Calculations on Al4P2AsSb (010) (Cm) (t_film = 8.1 Å) with PBE+D4 yield an ionization potential of 5.45 eV.
Calculations on the (001) surface of Ba2IrO4 (I4/mmm) (19.6 Å film) with r2SCAN (remark: doubtful: it includes the strain energy of another functional's geometry) yield a surface energy of 0.44 J/m².